| Crystal | Space group | System | Method | Length of lattice vector a [Å] | Lattice parameter b [Å] | Length of lattice vector c [Å] | Average distance from the impurity site to the 3 nearest atoms [Å] | ΔV<sub>atom</sub>/V<sub>atom</sub> [%] |
|---|---|---|---|---|---|---|---|---|
| monoclinic SnSSe | Cm | tellurium at the selenium position (site 1 of 3), substitution level 1/9 | PBE+D3(BJ) | 13.58 | 3.770 | 8.791 | 2.880 | 1.395 |